Calculated properties

formula & space group & theory & remark & result \\
\hline
ordered Ge0.375Si0.625 & No. 160 & LAK & doubtful: it includes the strain energy of another functional's geometry & heat of formation 0.04 eV/atom \\
Fe-Co compound Fe3Co5 & No. 25 & EAM (force field) & - & arithmetic mean of the Voigt and Reuss shear moduli 44.86 GPa; VRH Young's modulus 122.7 GPa \\